First-principles data

Cs2NiF5 [P4/mmm, tetragonal], -3.6% uniaxial deformation along [001] / HSE06 / unit cell dimension a: 6.531 Å / c: 3.978 Å / density: 4.106 g cm⁻³ / average nearest-neighbor distance: 2.154 Å / smallest first-neighbour distance of cesium: 3.087 Å / longest Cs–neighbour distance in the first coordination sphere: 3.265 Å